DFT results

a-Ga$_2$O$_3$, O atom (bonded to 3 Ga; 2.89 Å from the defect) at an O vacancy (charge +2; the missing O was bonded to 3 Ga; nearest metals Ga at 1.8 Å, Ga at 2.5 Å, Ga at 2.5 Å, Ga at 2.5 Å and Ga at 3.1 Å) / HSE06 on r2SCAN geometries (remark: such values missed their lab check; a learned potential made the glass; includes a lasting rearrangement of the glass) / electric quadrupole coupling constant C_Q of the O-17 nucleus 7.27 MHz
α-gallium nitride, complex of a missing N atom and Al substituting for Ga ($\mathrm{V_{N}}$–$\mathrm{Al_{Ga}}$), M$_{tot}$ = 0 μ_B at q = +3, M$_{tot}$ = 1 μ_B at q = +2 / DFT (r2SCAN) (remark: one charge is never the lowest (negative U); the pair isn't bound at some charges; such values missed their lab check) / emission FWHM at 0 K for electron capture in charge state +3 0.40 eV
amorphous indium gallium oxide with an atomic In:Ga ratio of 1:1, H atom (of a hydroxyl; nearest O at 0.977 and 1.90 Å; its O has Ga at 1.92 Å (which has 4 O), Ga at 1.98 Å (4 O)) at interstitial H (charge +1; as a hydroxyl; nearest metals Ga at 2.4 Å, Ga at 2.5 Å, Ga at 2.5 Å, Ga at 2.6 Å and In at 3.2 Å) / LAK on r2SCAN geometries (remark: such values missed their lab check, which had only other elements; a learned potential made the glass) / ²H NMR quadrupolar coupling parameter C_Q 0.256 MHz / asymmetry parameter η of the electric field gradient tensor 0.07
amorphous gallium zinc oxide with an atomic Ga:Zn ratio of 1:2, Ga atom (bonded to 5 O; 3.61 Å from the defect) at an O vacancy (charge +2; the missing O was bonded to 1 Ga and 2 Zn; nearest metals Zn at 2.3 Å, Zn at 2.6 Å, Ga at 2.9 Å, Zn at 3.1 Å and Zn at 3.1 Å) / LAK on r2SCAN geometries (remark: such values missed their lab check; a learned potential made the glass) / nuclear quadrupole coupling constant C_Q of ⁷¹Ga 18.2 MHz